Calculated properties

beta-gallium oxide, La dopant on a Ga site, octahedral Ga site, neutral charge state, defect concentration 1 × 10²⁰ cm⁻³ by r2SCAN + T-matrix and Boltzmann transport (remark: this method missed its lab check; the longest shear waves are probably too slow) → mode-averaged phonon scattering rate at 1 THz due solely to defect-induced mass disorder 0.087 ns⁻¹
aluminum antimonide, In dopant on an Al site, N$_{defect}$ = 1E+20 cm-3, zero defect charge by HSE06 (partly with r2SCAN force constants) + T-matrix and Boltzmann transport (remark: the same calculation in r2SCAN missed its lab check) → mode-averaged phonon scattering rate at 0.5 THz due solely to defect-induced mass disorder 0.035 ns⁻¹, mode-averaged phonon scattering rate at 1 THz due solely to defect-induced mass disorder 0.91 ns⁻¹, mode-averaged phonon scattering rate at 1.5 THz due solely to defect-induced mass disorder 18 ns⁻¹, mode-averaged phonon scattering rate at 2 THz due solely to defect-induced mass disorder 35 ns⁻¹, mode-averaged phonon scattering rate at 3 THz due solely to defect-induced mass disorder 17 ns⁻¹
c-boron nitride, Sb dopant on a B site, charge +2, defect conc. 1E20 cm-3, w/o free-carrier scattering by r2SCAN + T-matrix and Boltzmann transport (remark: this method missed its lab check on dopants that give free carriers) → mode-averaged phonon scattering rate at 3 THz due solely to defect-induced mass disorder 2.8 ns⁻¹, mode-averaged phonon scattering rate at 4 THz due solely to defect-induced mass disorder 15 ns⁻¹, mode-averaged phonon scattering rate at 6 THz due solely to defect-induced mass disorder 660 ns⁻¹, mode-averaged phonon scattering rate at 8 THz due solely to defect-induced mass disorder 250 ns⁻¹, mode-averaged phonon scattering rate at 12 THz due solely to defect-induced mass disorder 66 ns⁻¹, mode-averaged phonon scattering rate at 16 THz due solely to defect-induced mass disorder 57 ns⁻¹
zinc oxide, P dopant on a Zn site, charge +3, defect conc. 1E20 cm-3, w/o free-carrier scattering by PBEsol (partly with r2SCAN force constants) + T-matrix and Boltzmann transport (remark: the same calculation in r2SCAN missed its lab check on dopants that give free carriers; the longest shear waves are probably too slow) → mode-averaged phonon scattering rate at 0.5 THz due solely to defect-induced mass disorder 0.0034 ns⁻¹, mode-averaged phonon scattering rate at 1 THz due solely to defect-induced mass disorder 0.050 ns⁻¹
3C-silicon carbide (space group F$\bar{4}$3m), Zn dopant on a Si site, neutral defect with 2 unpaired electrons, concentration 1 × 10²⁰ cm⁻³ by PBEsol (partly with r2SCAN force constants) + T-matrix and Boltzmann transport (remark: the same calculation in r2SCAN missed its lab check; leaves out scattering by the defect's spin or reorientation; rough, as its spin state depends on the k-points) → mode-averaged phonon scattering rate at 2 THz due solely to defect-induced mass disorder 0.15 ns⁻¹, mode-averaged phonon scattering rate at 3 THz due solely to defect-induced mass disorder 0.97 ns⁻¹, mode-averaged phonon scattering rate at 4 THz due solely to defect-induced mass disorder 4.5 ns⁻¹, mode-averaged phonon scattering rate at 6 THz due solely to defect-induced mass disorder 77 ns⁻¹, mode-averaged phonon scattering rate at 8 THz due solely to defect-induced mass disorder 95 ns⁻¹, mode-averaged phonon scattering rate at 12 THz due solely to defect-induced mass disorder 45 ns⁻¹
gallium phosphide, Si dopant on a P site, charge -1, defect conc. 1E20 cm-3, w/o free-carrier scattering by HSE06 (partly with r2SCAN force constants) + T-matrix and Boltzmann transport (remark: the same calculation in r2SCAN missed its lab check on dopants that give free carriers) → mode-averaged phonon scattering rate at 0.5 THz due solely to defect-induced mass disorder 1.5e-05 ns⁻¹, mode-averaged phonon scattering rate at 1 THz due solely to defect-induced mass disorder 0.00026 ns⁻¹, mode-averaged phonon scattering rate at 1.5 THz due solely to defect-induced mass disorder 0.0015 ns⁻¹, mode-averaged phonon scattering rate at 2 THz due solely to defect-induced mass disorder 0.0060 ns⁻¹, mode-averaged phonon scattering rate at 3 THz due solely to defect-induced mass disorder 0.061 ns⁻¹
indium gallium zinc oxide (space group R3m), Mg dopant on a Ga site, ordered structure, -1 charge state, defect concentration 1×10²⁰ cm⁻³, electron-phonon scattering neglected by PBEsol (partly with r2SCAN force constants) + T-matrix and Boltzmann transport (remark: the same calculation in r2SCAN missed its lab check on dopants that give free carriers; the real, disordered material conducts heat much less well) → mode-averaged phonon scattering rate at 0.5 THz due solely to defect-induced mass disorder 0.0026 ns⁻¹, mode-averaged phonon scattering rate at 1 THz due solely to defect-induced mass disorder 0.039 ns⁻¹, mode-averaged phonon scattering rate at 1.5 THz due solely to defect-induced mass disorder 0.19 ns⁻¹, mode-averaged phonon scattering rate at 2 THz due solely to defect-induced mass disorder 0.54 ns⁻¹, mode-averaged phonon scattering rate at 3 THz due solely to defect-induced mass disorder 1.2 ns⁻¹, mode-averaged phonon scattering rate at 4 THz due solely to defect-induced mass disorder 4.5 ns⁻¹
wurtzite GaN (space group P63mc), O on N's site, charge +1, no free-carrier scattering, 1e20 defects/cm³ by PBEsol (partly with r2SCAN force constants) + T-matrix and Boltzmann transport (remark: the same calculation in r2SCAN missed its lab check on dopants that give free carriers) → mode-averaged phonon scattering rate at 1 THz due solely to defect-induced mass disorder 3.8e-05 ns⁻¹, mode-averaged phonon scattering rate at 1.5 THz due solely to defect-induced mass disorder 0.00019 ns⁻¹, mode-averaged phonon scattering rate at 2 THz due solely to defect-induced mass disorder 0.00060 ns⁻¹, mode-averaged phonon scattering rate at 3 THz due solely to defect-induced mass disorder 0.0030 ns⁻¹, mode-averaged phonon scattering rate at 4 THz due solely to defect-induced mass disorder 0.013 ns⁻¹, mode-averaged phonon scattering rate at 6 THz due solely to defect-induced mass disorder 0.016 ns⁻¹
α-alumina, Sc dopant on an Al site, N$_{defect}$ = 1E+20 cm-3, zero defect charge by r2SCAN + T-matrix and Boltzmann transport (remark: this method missed its lab check) → mode-averaged phonon scattering rate at 2 THz due solely to defect-induced mass disorder 0.033 ns⁻¹, mode-averaged phonon scattering rate at 3 THz due solely to defect-induced mass disorder 0.20 ns⁻¹, mode-averaged phonon scattering rate at 4 THz due solely to defect-induced mass disorder 0.79 ns⁻¹, mode-averaged phonon scattering rate at 6 THz due solely to defect-induced mass disorder 9.7 ns⁻¹, mode-averaged phonon scattering rate at 8 THz due solely to defect-induced mass disorder 39 ns⁻¹, mode-averaged phonon scattering rate at 12 THz due solely to defect-induced mass disorder 24 ns⁻¹
carbon (space group Fd$\bar{3}$m), B at a substitutional site, neutral charge state, 1 unpaired electron, defect concentration 1 × 10²⁰ cm⁻³ by r2SCAN + T-matrix and Boltzmann transport (remark: this method missed its lab check; leaves out scattering by the defect's spin or reorientation; the change in the bonds probably reaches beyond the atoms calculated; rough, as its electronic state depends on the k-points; the force constants are rough; sensitive to a small gap between the defect's levels) → mode-averaged phonon scattering rate at 4 THz due solely to defect-induced mass disorder 0.00042 ns⁻¹, mode-averaged phonon scattering rate at 6 THz due solely to defect-induced mass disorder 0.0022 ns⁻¹, mode-averaged phonon scattering rate at 8 THz due solely to defect-induced mass disorder 0.0074 ns⁻¹, mode-averaged phonon scattering rate at 12 THz due solely to defect-induced mass disorder 0.044 ns⁻¹, mode-averaged phonon scattering rate at 16 THz due solely to defect-induced mass disorder 0.22 ns⁻¹, mode-averaged phonon scattering rate at 24 THz due solely to defect-induced mass disorder 0.98 ns⁻¹
zinc-blende aluminum phosphide (space group F$\bar{4}$3m), Si dopant on an Al site, charge +1, defect conc. 1E20 cm-3, w/o free-carrier scattering by r2SCAN + T-matrix and Boltzmann transport (remark: this method missed its lab check on dopants that give free carriers) → mode-averaged phonon scattering rate at 1 THz due solely to defect-induced mass disorder 5.6e-05 ns⁻¹, mode-averaged phonon scattering rate at 1.5 THz due solely to defect-induced mass disorder 0.00032 ns⁻¹, mode-averaged phonon scattering rate at 2 THz due solely to defect-induced mass disorder 0.0012 ns⁻¹, mode-averaged phonon scattering rate at 3 THz due solely to defect-induced mass disorder 0.010 ns⁻¹, mode-averaged phonon scattering rate at 4 THz due solely to defect-induced mass disorder 0.061 ns⁻¹, mode-averaged phonon scattering rate at 6 THz due solely to defect-induced mass disorder 0.10 ns⁻¹
germanium, Cu at a substitutional site, charge -3, defect conc. 1E20 cm-3, w/o free-carrier scattering by HSE06 (partly with r2SCAN force constants) + T-matrix and Boltzmann transport (remark: the same calculation in r2SCAN missed its lab check on dopants that give free carriers; from a small supercell, whose images affect the defect strongly) → mode-averaged phonon scattering rate at 0.5 THz due solely to defect-induced mass disorder 0.00016 ns⁻¹, mode-averaged phonon scattering rate at 1 THz due solely to defect-induced mass disorder 0.0029 ns⁻¹, mode-averaged phonon scattering rate at 1.5 THz due solely to defect-induced mass disorder 0.019 ns⁻¹, mode-averaged phonon scattering rate at 2 THz due solely to defect-induced mass disorder 0.15 ns⁻¹, mode-averaged phonon scattering rate at 3 THz due solely to defect-induced mass disorder 0.60 ns⁻¹, mode-averaged phonon scattering rate at 4 THz due solely to defect-induced mass disorder 0.39 ns⁻¹
rutile tin dioxide (space group P4$_2$/mnm), Zn dopant on a Sn site, charge -2, defect conc. 1E20 cm-3, w/o free-carrier scattering by PBEsol (partly with r2SCAN force constants) + T-matrix and Boltzmann transport (remark: the same calculation in r2SCAN missed its lab check on dopants that give free carriers; the change in the bonds probably reaches beyond the atoms calculated) → mode-averaged phonon scattering rate at 1.5 THz due solely to defect-induced mass disorder 0.19 ns⁻¹, mode-averaged phonon scattering rate at 2 THz due solely to defect-induced mass disorder 0.67 ns⁻¹, mode-averaged phonon scattering rate at 3 THz due solely to defect-induced mass disorder 5.6 ns⁻¹, mode-averaged phonon scattering rate at 4 THz due solely to defect-induced mass disorder 22 ns⁻¹, mode-averaged phonon scattering rate at 6 THz due solely to defect-induced mass disorder 23 ns⁻¹, mode-averaged phonon scattering rate at 8 THz due solely to defect-induced mass disorder 41 ns⁻¹
wurtzite AlN (space group P63mc), Li on Al's site, neutral, 2 unpaired electrons, 1e20 defects/cm³ by PBEsol (partly with r2SCAN force constants) + T-matrix and Boltzmann transport (remark: the same calculation in r2SCAN missed its lab check; leaves out scattering by the defect's spin or reorientation; the change in the bonds probably reaches beyond the atoms calculated; rough, as its electronic state depends on the k-points; sensitive to a small gap between the defect's levels) → mode-averaged phonon scattering rate at 2 THz due solely to defect-induced mass disorder 0.069 ns⁻¹, mode-averaged phonon scattering rate at 3 THz due solely to defect-induced mass disorder 0.33 ns⁻¹, mode-averaged phonon scattering rate at 4 THz due solely to defect-induced mass disorder 1.0 ns⁻¹, mode-averaged phonon scattering rate at 6 THz due solely to defect-induced mass disorder 5.0 ns⁻¹, mode-averaged phonon scattering rate at 8 THz due solely to defect-induced mass disorder 26 ns⁻¹, mode-averaged phonon scattering rate at 12 THz due solely to defect-induced mass disorder 92 ns⁻¹
indium phosphide, C dopant on a P site, charge -1, defect conc. 1E20 cm-3, w/o free-carrier scattering by r2SCAN + T-matrix and Boltzmann transport (remark: this method missed its lab check on dopants that give free carriers) → mode-averaged phonon scattering rate at 0.5 THz due solely to defect-induced mass disorder 0.0014 ns⁻¹, mode-averaged phonon scattering rate at 1 THz due solely to defect-induced mass disorder 0.026 ns⁻¹, mode-averaged phonon scattering rate at 1.5 THz due solely to defect-induced mass disorder 0.21 ns⁻¹, mode-averaged phonon scattering rate at 2 THz due solely to defect-induced mass disorder 1.1 ns⁻¹, mode-averaged phonon scattering rate at 3 THz due solely to defect-induced mass disorder 0.94 ns⁻¹
gallium antimonide, B dopant on a Ga site, N$_{defect}$ = 1E+20 cm-3, zero defect charge by PBEsol (partly with r2SCAN force constants) + T-matrix and Boltzmann transport (remark: the same calculation in r2SCAN missed its lab check; the host's gap nearly or wholly closes in this functional) → mode-averaged phonon scattering rate at 0.5 THz due solely to defect-induced mass disorder 0.016 ns⁻¹, mode-averaged phonon scattering rate at 1 THz due solely to defect-induced mass disorder 0.35 ns⁻¹, mode-averaged phonon scattering rate at 1.5 THz due solely to defect-induced mass disorder 5.0 ns⁻¹, mode-averaged phonon scattering rate at 2 THz due solely to defect-induced mass disorder 16 ns⁻¹, mode-averaged phonon scattering rate at 3 THz due solely to defect-induced mass disorder 2.6 ns⁻¹
aluminum arsenide, F dopant on an As site, q = +2, F relaxed off-site, no electron–phonon scattering, defect density 1e20 cm⁻³ by PBEsol (partly with r2SCAN force constants) + T-matrix and Boltzmann transport (remark: the same calculation in r2SCAN missed its lab check on dopants that give free carriers) → mode-averaged phonon scattering rate at 0.5 THz due solely to defect-induced mass disorder 0.011 ns⁻¹, mode-averaged phonon scattering rate at 1 THz due solely to defect-induced mass disorder 0.18 ns⁻¹, mode-averaged phonon scattering rate at 1.5 THz due solely to defect-induced mass disorder 0.97 ns⁻¹, mode-averaged phonon scattering rate at 2 THz due solely to defect-induced mass disorder 4.0 ns⁻¹, mode-averaged phonon scattering rate at 3 THz due solely to defect-induced mass disorder 34 ns⁻¹, mode-averaged phonon scattering rate at 4 THz due solely to defect-induced mass disorder 81 ns⁻¹
wurtzite beryllium oxide (space group P6$_3$mc), Zn dopant on a Be site, charge -2, defect conc. 1E20 cm-3, w/o free-carrier scattering by r2SCAN + T-matrix and Boltzmann transport (remark: this method missed its lab check on dopants that give free carriers) → mode-averaged phonon scattering rate at 3 THz due solely to defect-induced mass disorder 3.2 ns⁻¹, mode-averaged phonon scattering rate at 4 THz due solely to defect-induced mass disorder 17 ns⁻¹, mode-averaged phonon scattering rate at 6 THz due solely to defect-induced mass disorder 360 ns⁻¹, mode-averaged phonon scattering rate at 8 THz due solely to defect-induced mass disorder 110 ns⁻¹, mode-averaged phonon scattering rate at 12 THz due solely to defect-induced mass disorder 52 ns⁻¹, mode-averaged phonon scattering rate at 16 THz due solely to defect-induced mass disorder 65 ns⁻¹
gallium arsenide, C dopant on a Ga site, charge -1, defect conc. 1E20 cm-3, w/o free-carrier scattering by r2SCAN + T-matrix and Boltzmann transport (remark: this method missed its lab check on dopants that give free carriers) → mode-averaged phonon scattering rate at 0.5 THz due solely to defect-induced mass disorder 0.0073 ns⁻¹, mode-averaged phonon scattering rate at 1 THz due solely to defect-induced mass disorder 0.13 ns⁻¹, mode-averaged phonon scattering rate at 1.5 THz due solely to defect-induced mass disorder 0.79 ns⁻¹, mode-averaged phonon scattering rate at 2 THz due solely to defect-induced mass disorder 4.4 ns⁻¹, mode-averaged phonon scattering rate at 3 THz due solely to defect-induced mass disorder 35 ns⁻¹, mode-averaged phonon scattering rate at 4 THz due solely to defect-induced mass disorder 10 ns⁻¹
indium nitride, O dopant on a N site, charge +1, defect conc. 1E20 cm-3, w/o free-carrier scattering by PBEsol (partly with r2SCAN force constants) + T-matrix and Boltzmann transport (remark: the same calculation in r2SCAN missed its lab check on dopants that give free carriers; the host's gap nearly or wholly closes in this functional) → mode-averaged phonon scattering rate at 0.5 THz due solely to defect-induced mass disorder 6.4e-06 ns⁻¹, mode-averaged phonon scattering rate at 1 THz due solely to defect-induced mass disorder 9.9e-05 ns⁻¹, mode-averaged phonon scattering rate at 1.5 THz due solely to defect-induced mass disorder 0.00050 ns⁻¹, mode-averaged phonon scattering rate at 2 THz due solely to defect-induced mass disorder 0.0017 ns⁻¹, mode-averaged phonon scattering rate at 3 THz due solely to defect-induced mass disorder 0.0093 ns⁻¹, mode-averaged phonon scattering rate at 4 THz due solely to defect-induced mass disorder 0.0063 ns⁻¹
zinc-blende InAs (space group F-43m), Li on In's site, charge -2, no free-carrier scattering, 1e20 defects/cm³ by HSE06 (partly with r2SCAN force constants) + T-matrix and Boltzmann transport (remark: the same calculation in r2SCAN missed its lab check on dopants that give free carriers; the change in the bonds probably reaches beyond the atoms calculated) → mode-averaged phonon scattering rate at 0.5 THz due solely to defect-induced mass disorder 0.046 ns⁻¹, mode-averaged phonon scattering rate at 1 THz due solely to defect-induced mass disorder 0.87 ns⁻¹, mode-averaged phonon scattering rate at 1.5 THz due solely to defect-induced mass disorder 7.2 ns⁻¹, mode-averaged phonon scattering rate at 2 THz due solely to defect-induced mass disorder 44 ns⁻¹
MgO (space group Fm-3m), La on Mg's site, charge +1, no free-carrier scattering, 1e20 defects/cm³ by HSE06 (partly with r2SCAN force constants) + T-matrix and Boltzmann transport (remark: the same calculation in r2SCAN missed its lab check on dopants that give free carriers) → mode-averaged phonon scattering rate at 2 THz due solely to defect-induced mass disorder 3.7 ns⁻¹, mode-averaged phonon scattering rate at 3 THz due solely to defect-induced mass disorder 68 ns⁻¹, mode-averaged phonon scattering rate at 4 THz due solely to defect-induced mass disorder 450 ns⁻¹, mode-averaged phonon scattering rate at 6 THz due solely to defect-induced mass disorder 59 ns⁻¹, mode-averaged phonon scattering rate at 8 THz due solely to defect-induced mass disorder 28 ns⁻¹, mode-averaged phonon scattering rate at 12 THz due solely to defect-induced mass disorder 21 ns⁻¹
cubic boron arsenide (space group F$\bar{4}$3m), Cr dopant on a B site, charge state +1, 2 unpaired electrons, free-carrier scattering neglected, defect concentration 1 × 10²⁰ cm⁻³ by HSE06 (partly with r2SCAN force constants) + T-matrix and Boltzmann transport (remark: the same calculation in r2SCAN missed its lab check on dopants that give free carriers; leaves out scattering by the defect's spin or reorientation; from a small supercell, whose images affect the defect strongly) → mode-averaged phonon scattering rate at 1.5 THz due solely to defect-induced mass disorder 0.070 ns⁻¹, mode-averaged phonon scattering rate at 2 THz due solely to defect-induced mass disorder 0.25 ns⁻¹, mode-averaged phonon scattering rate at 3 THz due solely to defect-induced mass disorder 1.8 ns⁻¹, mode-averaged phonon scattering rate at 4 THz due solely to defect-induced mass disorder 12 ns⁻¹, mode-averaged phonon scattering rate at 6 THz due solely to defect-induced mass disorder 15 ns⁻¹, mode-averaged phonon scattering rate at 8 THz due solely to defect-induced mass disorder 5.9 ns⁻¹
monoclinic HfO2 (space group P21/c), Mg on Hf's site, charge -2, no free-carrier scattering, 1e20 defects/cm³ by r2SCAN + T-matrix and Boltzmann transport (remark: this method missed its lab check on dopants that give free carriers; the host's anharmonic force constants fit less well than usual) → mode-averaged phonon scattering rate at 1.5 THz due solely to defect-induced mass disorder 0.75 ns⁻¹, mode-averaged phonon scattering rate at 2 THz due solely to defect-induced mass disorder 2.3 ns⁻¹, mode-averaged phonon scattering rate at 3 THz due solely to defect-induced mass disorder 13 ns⁻¹, mode-averaged phonon scattering rate at 4 THz due solely to defect-induced mass disorder 38 ns⁻¹, mode-averaged phonon scattering rate at 6 THz due solely to defect-induced mass disorder 51 ns⁻¹, mode-averaged phonon scattering rate at 8 THz due solely to defect-induced mass disorder 18 ns⁻¹